Simulation summary

Crystal & Symmetry & Case & Method & Remark & Result \\
\hline
bare (100) face of Ge with tilted dimers in p(2×2) periodicity & - & one impact of a neutral 25 eV Ar atom, incident along the surface normal, on a trajectory passing 1.00 Å from the Ge atom 1.6 Å below the top and 1.57 Å from the Ge atom 3.0 Å below the top, substrate at 0 K, depth measured down from the topmost host atom, negative above it & r2SCAN molecular dynamics & one trajectory, not a mean & nearest-neighbor distance of the projectile at t = 1.2 fs 3.90 Å; nearest-neighbor distance of the projectile at t = 7.1 fs 3.48 Å; nearest-neighbor distance of the projectile at t = 13 fs 2.98 Å; nearest-neighbor distance of the projectile at t = 19 fs 2.50 Å; nearest-neighbor distance of the projectile at t = 25.4 fs 1.97 Å; nearest-neighbor distance of the projectile at t = 32.9 fs 1.69 Å \\
ZnO (space group P6_3mc) doped with 5.9×10²⁰ cm⁻³ of Lu replacing 1.39% of the Zn atoms & - & periodic neutral impurities, r2SCAN lattice of the undoped host, spin-orbit coupling neglected & r2SCAN & not checked against measurements & change in VBM energy due to doping, with the host atom cores as reference -0.018 eV; band-unfolding weight of the VBM state 96 %; fraction of the valence band edge state on lutetium 0.1 %; shift of the conduction band minimum on doping, referenced to the host atomic cores -0.003 eV; CBM spectral weight 99 %; Lu character of the CBM 1.0 % \\
amorphous SiO₂ slab bearing 4.1 OH per square nanometer of surface & - & band of the Si-O stretch of OH bonded to Si (the higher in wavenumber of 2 such; one mode per cell) at the reacting site after the step O-H* + O-Hf(OH)3* → (O)2Hf(OH)2* + H2O (earlier: HfCl4 binds at O-H and loses Cl as HCl, then H2O replaces the grafted group's Cl with OH, releasing HCl (three times)), 1.5 nm² per periodic cell & PBEsol & one small patch, and a learned potential made the glass; the product may have lower forms & mean bond length ⟨r⟩ of the stretching bonds 1.596 Å \\
m-HfO₂ & - & Ca–Cu complex (Ca(Hf)–Cuᵢ), charge +2, spin 1/2, about C1 symmetry, nucleus: Hf with 7 O at 2.04 to 2.23 Å, 2.1 Å from the atom with the most spin & r2SCAN on HSE06 geometries & - & atomic spin population (Voronoi partitioning) -0.007 electrons \\
w-AlN & - & substitutional Os impurity at the Al site, charge +3, spin 1, about C3v symmetry, nucleus: Al with 4 N at 1.84 to 2.03 Å, 3.1 Å from the atom with the most spin, mean of 3 alike & HSE06 & the isotropic part lacks core polarization & ²⁷Al Fermi contact coupling A_iso 8.79 MHz; axial part b of the aluminum-27 hyperfine interaction (A∥ = A_iso + 2b) 1.75 MHz \\
EtOH adsorbed on 4H-SiC(000-1), with one H on each top C atom & - & associative (non-dissociative) adsorption at 1.02 nm⁻² & r2SCAN+rVV10 & - & minimum non-bonding H···H separation, adsorbate to surface 2.04 Å \\
amorphous HfSiO4 & - & reaction Si-O + H2S → Si-SH + H-O of one molecule with one Si-O bond, at one 1.66 Å bond picked as typical, with the attacked Si bonded to 4 O, and the leaving O to 1 Si and 2 Hf at angles of 100° and 101° to the bond & rev-vdW-DF2 on r2SCAN+rVV10 geometries & barely checked against measurements; a learned potential made the glass; probably about 0.2 eV too low, to judge by coupled cluster on molecules; the search is unsure in glasses with a metal; leaves out any barrier to the bond's final parting; a higher saddle may lie on the way & TS energy (relative to the isolated molecule and bare glass) 2.03 eV; reaction barrier measured from the molecule's most stable state beside the bond 1.90 eV \\
GaN(0001)–Al₂O₃ interface structure & - & Al atom (bonded to 5 O at 1.82 to 2.05 Å; 2.2 Å from the defect's centre; 2.1 Å into the amorphous Al2O3 from the interface at the Ga face (0001) of GaN) at an O vacancy (charge 0; 1.1 Å into the amorphous Al2O3 from the interface at the Ga face (0001) of GaN) in a stack & HSE06 ΔSCF & atoms' shifts narrowly missed their lab check; one small model of the interface; the glass has partly ordered; the frozen core made Al's shifts 12% off in test molecules & XPS binding-energy shift of Al 2p from the same atom's defect-free value -0.05 eV \\
HfZrO₄ & Cmmm & Co at an interstitial site, growth conditions chosen to minimise the dopant's formation energy, Co chemical potential 0 eV referenced to the element & r2SCAN with HSE06 band edges & a lower state may be missing; not checked against measurements & E_form at the VBM (q = +3) -5.99 eV; E_form at the VBM (q = +2) -4.00 eV; E_form at the VBM (q = +1) -1.14 eV; E_form at the VBM (q = 0) 3.41 eV; E_form at the VBM (q = -1) 7.76 eV; defect formation energy E^f for a mid-gap Fermi level 1.30 eV \\
Ga DB backed by three N atoms near the interface of SiO₂ with the polar faces of Al₀.₂₅Ga₀.₇₅N & - & 0.6 Å into the Al0.25Ga0.75N from interface 1, the metal face, (0001), of Al0.25Ga0.75N against SiO2, total charge 0, reaction: among the atoms of Ga-H + H′2, a step that breaks Ga-H and H-H and forms Ga-O and H-H & r2SCAN & one path at one site in one model; a more direct path may be much lower; the H2 is bound to the site; not checked against measurements & energy of the transition state with respect to a lone neutral passivated site and a free H₂ molecule 0.30 eV \\
amorphous Ga-Zn-O with Ga:Zn = 5:1 & - & O atom (of a hydroxyl; neighbours Ga at 1.89 Å (which has 5 O), Ga at 1.89 Å (4 O); H at 1.001 Å; 1.0 Å from the defect) at interstitial H (charge -1; as a hydroxyl; nearest metals Ga at 2.4 Å, Ga at 2.5 Å, Ga at 2.5 Å, Ga at 2.6 Å and Zn at 2.6 Å) & HSE06 on r2SCAN geometries & such values missed their lab check; a learned potential made the glass; metals trap two of the electrons; includes a lasting rearrangement of the glass & electric quadrupole coupling constant C_Q of the O-17 nucleus 7.22 MHz; electric-field-gradient (EFG) asymmetry η 0.24 \\
a free-standing (100) film of 6 cation layers cut from polar orthorhombic (Pca21) HfO2 & - & polar axis c, 1×2 cell, bare, doped with 2 Nd for Hf and 1 O vacancy per 51 Å² cell, dopants in the outermost cation layer & PBEsol on r2SCAN+rVV10 geometries & not checked against measurements; the doped film is only metastable; includes a lasting rearrangement of the host & neodymium dissolution energy (hexagonal Nd₂O₃ in, monoclinic HfO₂ out) -0.234 eV per Nd; ΔE_vac(doped) − ΔE_vac(undoped) with ΔE_vac taken as dopant-side face minus far face -0.97 eV \\
amorphous In-Ga-O with In:Ga = 1:1 & - & In atom (bonded to 5 O; 3.31 Å from the defect) at an O vacancy with one H 3.7 Å away (charge -1; as H on metal; the missing O was bonded to 1 In and 2 Ga; the metals nearest to the vacant site are In at 1.5 Å, In at 2.0 Å, In at 2.4 Å, In at 3.3 Å and Ga at 3.3 Å) & r2SCAN & not checked against measurements; a learned potential made the glass; it may ionize in a larger cell; metals trap two of the electrons, and in HSE06 such forms are almost never as stable as charge +1; without the cell's charged background, about 0.2 eV higher per unit of positive charge; with the core hole its sign may differ & initial-state In 1s core-level shift (CLS) from the mean In binding energy in the defect-free film 0.10 eV; initial-state indium 1s core-electron binding energy minus that of the same atom without the defect 0.05 eV \\
amorphous 1:3:2 indium-gallium-zinc oxide & - & Ga atom (bonded to 5 O; 3.81 Å from the defect) at interstitial H (charge -1; as a hydroxyl; nearest metals Zn at 2.4 Å, Ga at 2.4 Å, In at 2.7 Å, Zn at 2.8 Å and Zn at 2.8 Å) & HSE06 on r2SCAN geometries & such values missed their lab check; a learned potential made the glass; metals trap two of the electrons, and in HSE06 such forms are almost never as stable as charge +1; the sign means little, as η is near 1 & ⁷¹Ga quadrupolar coupling constant C_Q -9.9 MHz \\
TaN(100) (cubic, clean, distorted) & - & N atom (bonded to 2 C and Zr, and to Ta of the surface; N-C 1.47 to 1.48 Å, N-Zr 2.18 Å, N-surface Ta 2.34 Å) of intact adsorbed Zr(NEtMe)4, areal coverage of 0.65 per square nanometer & PBEsol ΔSCF on r2SCAN+rVV10 geometries & not checked against measurements; the thin slab distorts; the surface is metastable, as it has a lower form; the slab is probably too thin, so it may be 0.4 eV off; the hole is probably overscreened in this small cell & core-level N 1s binding-energy shift (relative to N bonded to 2 C and Zr in gaseous Zr(NEtMe)4, after adding the adsorbate-free surface's work function) 0.24 eV \\
Si vacancy with added 2 H near the interface of pseudomorphic Si0.75Ge0.25 on Si(001) & - & depth in Si₀.₇₅Ge₀.₂₅ = 3.4 Å, relative to interface 1 & r2SCAN & one site in one model; a nearby site is lower; a lower state of another sort isn't counted; not checked against measurements & binding energy (positive if bound) relative to 2 separate atoms of interstitial H 8.3 Å into the Si0.75Ge0.25 (Fermi level at the VBM of Si0.75Ge0.25) 3.94 eV \\
gaseous Ga(GeH2CH3)(CH3)2 & - & - & ωB97X-D3(BJ) & - & μ 1.10 D \\
a free-standing (112) film of 8 cation layers cut from tetragonal (P42/nmc) ZrO2 & - & indexed on a 3.6 × 3.6 × 5.2 Å cell, with 2 × (O replaced by 2 F) on each face per 37 Å² cell & LDA on r2SCAN+rVV10 geometries & not checked against measurements; the bare film is only metastable; it may have no barrier to the lower form; only metastable & reaction energy ΔEr of the pristine film with HF, releasing H₂O, per O replaced by 2 F (negative if favourable) -2.667 eV \\
monoclinic Ga₂O₃ & - & vacancy–H complex (v(Ga)–Hᵢ), 4-fold O-coordinated Ga site, mean distance 1.84 Å, total magnetic moment 1 μB for q = -1 and 0 μB for q = -2, metastable configuration for q = -2 & r2SCAN & the host also self-traps holes; such energies were too low in their lab check & vertical emission energy for radiative hole capture at charge state -2 0.47 eV; optical ionization energy (vertical) for hole detrapping from charge -1 2.53 eV \\
H elimination from cyclo[C(CH₃)(SiH)CHCHCHCH]* to cyclo[C(CH₃)(Si)CHCHCHCH]* + H* on HfSi(210) with Si termination (axes b < c < a) & - & - & r2SCAN+rVV10//rev-vdW-DF2 & the same calculation in rev-vdW-DF2 missed its lab check & energy barrier for the surface reaction from the adsorbed initial state 0.66 eV \\
substitutional Mg on Sc sites at the Σ5 (310)[001] STGB in L1₂ Al₃Sc & - & solute concentration per unit boundary area: 0.95 nm⁻² & PBEsol + Landauer transport & the same calculation in r2SCAN missed its lab check on pure metals' clean boundaries; may not be converged & impurity-induced excess boundary resistance (resistance × area) -0.050 fΩ m²; RA 1.71 fΩ m²; mean electron reflection probability 49.9 %; Landauer conductance per unit area 0.2914 ×10¹⁵ S/m² \\
wurtzite GaN & - & Ca–Fe complex (Ca(Ga)–Fe(Ga)), charge 0, spin 2, about Cs symmetry, nucleus: Ga with 4 N at 1.92 to 1.96 Å, 3.25 Å from the atom with the most spin, mean of 2 alike & DD-PBE0 on HSE06 geometries & the sign means little, as η is near 1 & ⁶⁹Ga quadrupole coupling constant 14.5 MHz \\
hydrogenated amorphous silicon carbonitride (a-SiCN:H, 21 at.% H, Si₄₆N₃₂C₂₆H₂₈ cell) & - & reaction Si-H + HBr → Si-Br + H2 of one molecule with one Si-H bond, at a representative 1.49 Å Si–H bond, with the attacked Si coordinated by 1 H, 1 N and 2 C, and the leaving H by 1 Si & rev-vdW-DF2 on r2SCAN+rVV10 geometries & the same calculation in r2SCAN+rVV10 missed its lab check on reaction energies; the glass is a bond-switching model; this glass's gap and easiest reactions may be those of defects & reaction energy ΔE (from the isolated molecule and bare glass, byproduct released as gas, negative if favorable) -0.59 eV \\
bare bixbyite Y2O3(111) & - & C atom (in C2H5O; bonded to 2 H, O and C) of reacted EtOH (split into C2H5O (on Y) and H (on O)), coverage 0.52 per nm² & r2SCAN on r2SCAN+rVV10 geometries & other products may be lower & net Bader charge of the carbon atom in the ground state 0.61 e; Bader charge of C with the core hole (hole charge included) -0.53 e; number of electrons gained by the adsorbate on core-hole formation from Bader analysis, which overestimates the charge transfer 0.14 \\
β-Si3N4(0001) with 6.0 NH2 and 6.0 NH per nm² & - & reaction N-SiHCl2* + N → N-SiCl2* + NH (hydrogen abstraction by a radical; following N-H* + SiHCl3 → N-SiHCl2* + HCl; the grafted Si is bonded to one NH of the surface), 1.50 nm² cell & transition-state theory on r2SCAN+rVV10 & not checked against measurements & base-10 logarithm of the forward reaction rate (s⁻¹ per vacant site) for the gaseous reactant at 1 Torr and 100 °C 2.1; base-10 logarithm of the forward reaction rate (s⁻¹ per vacant site) for the gaseous reactant at 1 Torr and 200 °C 2.7; base-10 logarithm of the forward reaction rate (s⁻¹ per vacant site) for the gaseous reactant at 1 Torr and 300 °C 3.1; base-10 logarithm of the forward reaction rate (s⁻¹ per vacant site) for the gaseous reactant at 1 Torr and 400 °C 3.4; common logarithm of the rate coefficient in s⁻¹ for reaction from the adsorbed state at T = 100 °C 8.2 \\
clean (110) surface of molybdenum & - & O atom (bonded to C and Hf) of intact adsorbed Hf(OiPr)4, areal coverage of 0.65 per square nanometer & r2SCAN on r2SCAN+rVV10 geometries & - & net Bader charge of the oxygen atom in the ground state -1.23 e \\
Ru & P6₃/mmc & Al on one Ru site paired with Cl displaced from the center of a second, vacant Ru site, supercell of 96 sites, pair distance 3.68 Å, ideal sites 4.27 Å apart, 3 shared host neighbours, Cl with 3 neighbouring Ru & PBEsol on rescaled r2SCAN geometries & the same calculation in r2SCAN missed its lab check on indium's pairs in Cu and Ag; may include binding to the vacancy beside Cl; the interaction reaches far, so further shells and periodic images may matter & E_bind (> 0 attractive, < 0 repulsive) -0.080 eV \\
aqueous-phase complex formation step [GeF(H₂O)₂]⁺ + F⁻ ⇄ [GeF₂(H₂O)] + H₂O & - & - & ωB97M-V/SMD//B3LYP-D4 with 12 explicit outer waters plus a DLPNO-CCSD(T) correction found without them & the same calculation in ωB97M-V/SMD missed its lab check; the method's mean absolute error on like measurements is 2.3 log units & log10 of the complex formation constant at 25 °C 7.0 \\
the aqueous conversion of [Hf(C7H5O2)(OH)3(H2O)2] (pentagonal bipyramidal, singlet, ligand bound by 2 carboxyl O) to [Hf(C7H5O2)(OH)3(H2O)3] (capped octahedral, singlet, ligand bound by 1 carboxyl O) & - & balanced by liquid water; ligand, in any protonation state: benzoate & ωB97M-V/SMD//B3LYP-D4 with 12 explicit outer waters and a learned potential's vibrations & not checked against measurements; unsure by about 10 kJ/mol & ΔG⦵ at 25 °C 13.0 kJ/mol \\
amorphous In-Zn-O with In:Zn = 2:1 & - & O atom (bonded to 4 In; 3.98 Å from the defect) at interstitial H (charge +1; as a hydroxyl; nearest metals Zn at 2.4 Å, In at 2.6 Å, Zn at 2.8 Å, In at 2.9 Å and In at 2.9 Å) & r2SCAN & not checked against measurements; a learned potential made the glass; without the cell's charged background, about 0.2 eV higher per unit of positive charge; with the core hole its sign may differ & initial-state O 1s core-level shift (CLS) from the mean O binding energy in the defect-free film 0.38 eV; initial-state oxygen 1s core-electron binding energy minus that of the same atom without the defect 0.08 eV \\
amorphous 3:1:1 indium-gallium-zinc oxide & - & In atom (bonded to 5 O; 2.83 Å from the defect) at interstitial H (charge +1; as a hydroxyl; nearest metals In at 2.6 Å, In at 2.6 Å, In at 2.6 Å, Ga at 2.7 Å and In at 2.8 Å) & LAK on r2SCAN geometries & such values missed their lab check, which had only other elements; a learned potential made the glass; includes a lasting rearrangement of the glass & ¹¹⁵In C_Q -248 MHz \\
reaction H2* + Cl* → HCl* + H* on Al-terminated RuAl(100) precovered with 5.6 Cl per nm² & - & slab cell with a surface area of 1.07 nm² & optB88-vdW//rev-vdW-DF2 & the same calculation in rev-vdW-DF2 missed its lab check on clean surfaces' barriers; the search may have missed a lower arrangement of the layer; it binds differently on the clean surface; the clean surface's value is doubtful & coverage-induced shift of the transition-state energy from its clean-surface value, both relative to the gas phase 0.06 eV \\